Calculated properties

r²SCAN+rVV10 predicts that the band of the antisymmetric deformation of CH3 bonded to Si (4 modes per cell) at the reacting site after the step O-H* + SiMe3(NMe2) → O-SiMe2(NMe2)* + CH4 on amorphous SiO2 surface model (OH coverage = 4.1 nm⁻²) (simulation cell of 1.5 nm²) (remark: such values missed their lab check in r2SCAN+rVV10; one small patch, and a learned potential made the glass; noisy force constants; the product may have lower forms) has a position of the band's lowest-lying mode in the harmonic approximation of 1432 cm^-1, a position of the band's highest-lying mode in the harmonic approximation of 1451 cm^-1, a harmonic vibrational frequency for an electric field normal to the surface of 1448 cm^-1 and a harmonic frequency for in-plane polarization of 1442 cm^-1.

r²SCAN+rVV10 predicts that the band of the antisymmetric deformation of CH3 bonded to Si (6 modes per cell) at the reacting site after the step O-H* + SiMe3(NMe2) → O-SiMe3* + HNMe2 on OH/H-terminated Si(100)-(2×1) (one of each per dimer, all OH on the same side of the dimer row) (simulation cell of 1.2 nm²) (remark: the product may have lower forms) has a position of the band's lowest-lying mode in the harmonic approximation of 1426 cm^-1 and a position of the band's highest-lying mode in the harmonic approximation of 1454 cm^-1.

r²SCAN+rVV10 predicts that the band of the umbrella of CH3 bonded to C (mixed with the wag of CH2 bonded to C and N; 6 modes per cell) at the reacting site after the step Hf(NEtMe)4 → Hf(NEtMe)3* + NEtMe* on bare (0001)-oriented β-Si3N4 surface (simulation cell of 1.5 nm²) (remark: such values missed their lab check in r2SCAN+rVV10; the product may have lower forms) has a position of the band's lowest-lying mode in the harmonic approximation of 1366 cm^-1, a position of the band's highest-lying mode in the harmonic approximation of 1395 cm^-1, a harmonic vibrational frequency for an electric field normal to the surface of 1382 cm^-1 and a harmonic frequency for in-plane polarization of 1375 cm^-1.

r²SCAN+rVV10 gives the band of the rock of CH3 bonded to Si (mixed with the bend of OH bonded to two Al; the 2nd highest in wavenumber of 3 such; 2 modes per cell) at the reacting site after the step O-H* + SiMe3Cl → O-SiMe3* + HCl on hydroxylated alpha-Al2O3 (0001) carrying 15.3 × 10¹⁴ bridging OH/cm² (simulation cell of 1.4 nm²) (remark: such values missed their lab check in r2SCAN+rVV10; the product may have lower forms) a position of the band's lowest-lying mode in the harmonic approximation of 762 cm^-1 and a position of the band's highest-lying mode in the harmonic approximation of 766 cm^-1.

r²SCAN+rVV10 predicts that the band of the symmetric C-H stretch of CH3 bonded to C (3 modes per cell) at the reacting site after the step N-H* + Hf(NEtMe)4 → N-Hf(NEtMe)3* + HNEtMe on AlN(10-10), with one NH2 on each top Al and one H on each top N (0.9 nm² cell) (remark: noisy force constants; the product may have lower forms) has a position of the band's lowest-lying mode in the harmonic approximation of 3009 cm^-1 and a position of the band's highest-lying mode in the harmonic approximation of 3019 cm^-1.

r²SCAN+rVV10 gives the band of the N-C stretch of CH3 bonded to N (mixed with the C-C stretch of CH3 bonded to C; skeletal bend at Hf bonded to Ge and three N; the lower in wavenumber of 2 such; 3 modes per cell) at the reacting site after the step Ge-H* + Hf(NEtMe)4 → Ge-Hf(NEtMe)3* + HNEtMe on H–Ge(100)(2×1) with one Ge–H bond per dimer atom (simulation cell of 1.3 nm²) (remark: the product may have lower forms) a position of the band's lowest-lying mode in the harmonic approximation of 992 cm^-1, a position of the band's highest-lying mode in the harmonic approximation of 1031 cm^-1, a harmonic vibrational frequency for an electric field normal to the surface of 995 cm^-1 and a harmonic frequency for in-plane polarization of 1019 cm^-1.